Calculated properties

Calculations on GaAlAsSb (P3m1) (-1.5% biaxial strain in the (0001) plane) with PBE yield an out-of-plane strain ε⊥ for the (0001) orientation of 0.625 %.